Zn2InO5B (space group #55) was studied in DFT (r2SCAN), where its K0 equals 159 GPa. ZnCu3LiSi2S7 (space group #9) was studied in hybrid DFT (HSE06), where its net magnetization equals 0.00 μB per atom.